Simulation summary

The (110) surface plane of Ti₄IrCo (P4/mmm) (slab thickness = 8.5 Å) was studied in GGA-PBEsol, where its E_surf equals 2.28 J/m².
A neutral Ga vacancy (site 3 of 3) in In2Ga3Al2Sb7 (Imm2) (28-atom cell) was studied in HSE, where its calculated largest energy gap near the Fermi level equals 0.590 eV and its calculated E_gap (HOMO-LUMO) equals 0.000 eV.
A neutral Rh vacancy in Mo2RhNi (Pmmm) (32-atom cell) was studied in r²SCAN+rVV10, where its mean density of states in a window of roughly ±0.4 eV centred on EF equals 0.805 states/eV per atom.
The (010) surface plane of NbCoB₂ (Pnma) (slab thickness = 6.3 Å) was studied in GGA-PBEsol, where its mean density of states in a window of roughly ±0.2 eV centred on EF equals 0.632 states/eV per atom.
Within GGA-PBEsol, Cs2CuMnI3Cl3 (Fmm2) is found to have a formation energy of -1.15 eV per atom.
ordered Ba₀.₇₅Ca₀.₂₅ZnSn (C2/m) was studied in PET-OMat-S (machine-learned potential), where its isotropic shear modulus μ (Hill approximation) equals 22.26 GPa, its E_VRH equals 54.81 GPa, its highest zone-center phonon frequency of the computed cell equals 175.8 cm-1, its Hill-averaged Poisson ratio equals 0.231, its longitudinal wave speed cL in a polycrystal equals 3.449 km/s and its transverse wave speed cT in a polycrystalline solid equals 2.040 km/s.
A neutral Te vacancy (site 3 of 9) in Bi2Sb4Te9 (P3m1) (45-atom cell) was studied in r²SCAN, where its calculated largest energy gap near the Fermi level equals 0.577 eV and its calculated E_gap (HOMO-LUMO) equals 0.577 eV.
Within vdW-DF3-opt1, the (10-11) surface plane of CaZn₂Bi₂ (P-3m1) (slab thickness = 10.4 Å) is found to have a calculated lowest direct band-gap energy E_dir of 0.336 eV.